Simulation summary

| formula | symmetry | case | theory | remark | result |
|---|---|---|---|---|---|
| MgPt₂Zn₂Ga₂ | #166 | (112̄0)-oriented surface, film 10.8 angstroms in thickness | r2SCAN+D3(BJ)-ATM | - | density of states N(E) averaged over approximately EF ± 0.2 eV 0.375 states/eV per atom |
| Ni₄Si | #87 | - | DFT-PBEsol | - | density of states N(E) averaged over approximately EF ± 0.2 eV 1.106 states/eV per atom |
| BiGaSnTe | #160 | - | r2SCAN+D3(BJ) | - | density of states N(E) averaged over approximately EF ± 0.2 eV 0.056 states/eV per atom |
| La3Pt4Ge2 | C2/m | (010) surface, 6.5 Å film | vdW-DF-cx | - | density of states N(E) averaged over approximately EF ± 0.2 eV 0.831 states/eV per atom |
| VNi₂Al₃ | #123 | (110)-oriented surface, film 5.9 angstroms in thickness | DFT-PBEsol | doubtful | density of states N(E) averaged over approximately EF ± 0.2 eV 0.576 states/eV per atom; near-EF spin polarization 9.37 %; largest local spin magnetic moment μ_spin 1.400 μB |
| Nb₅Al | #65 | (010)-oriented surface, film 13.6 angstroms in thickness | rev-vdW-DF2 | - | density of states N(E) averaged over approximately EF ± 0.2 eV 1.048 states/eV per atom |
| MgScS2 | R-3m | (11-20) surface, 9.0 Å film | DFT-PBEsol | - | density of states N(E) averaged over approximately EF ± 0.2 eV 0.547 states/eV per atom |
| Nb₅GaSn₂ | #15 | (010)-oriented surface, film 10.6 angstroms in thickness | DFT (r2SCAN) | - | density of states N(E) averaged over approximately EF ± 0.2 eV 0.819 states/eV per atom |
| Ca3InGa | Cmcm | (001) surface, 7.9 Å film | DFT-PBEsol | doubtful | density of states N(E) averaged over approximately EF ± 0.2 eV 0.805 states/eV per atom |
| Mg₂YAu | #63 | (001)-oriented surface, film 12.0 angstroms in thickness | r2SCAN+SOC | - | density of states N(E) averaged over approximately EF ± 0.2 eV 0.627 states/eV per atom |
| Ta₅VMo₄ | #123 | (101)-oriented surface, film 9.4 angstroms in thickness | hybrid DFT (HSE06) | - | density of states N(E) averaged over approximately EF ± 0.2 eV 0.639 states/eV per atom |
| Ti₃TaRu₄ | #123 | - | DFT-PBEsol | - | density of states N(E) averaged over approximately EF ± 0.2 eV 0.450 states/eV per atom; shear modulus (VRH average) 109.9 GPa; Hill-averaged Young's modulus 286.3 GPa; elastic stiffness c11 412.5 GPa; elastic stiffness c12 145.7 GPa; elastic stiffness c13 156.6 GPa |
| ordered Zr₀.₅Ti₀.₅Pd | #123 | (110)-oriented surface, film 6.5 angstroms in thickness | DFT (r2SCAN) | - | density of states N(E) averaged over approximately EF ± 0.2 eV 0.885 states/eV per atom |
| ScPtPdIn | F-43m | (110) surface, 9.2 Å film | DFT (r2SCAN) | doubtful | density of states N(E) averaged over approximately EF ± 0.2 eV 0.465 states/eV per atom |
| Ti₃GaC | #127 | (100)-oriented surface, film 11.6 angstroms in thickness | hybrid DFT (HSE06) | - | density of states N(E) averaged over approximately EF ± 0.2 eV 0.464 states/eV per atom |
| Ti₄AgZn | #123 | - | BEEF-vdW | - | density of states N(E) averaged over approximately EF ± 0.2 eV 0.783 states/eV per atom |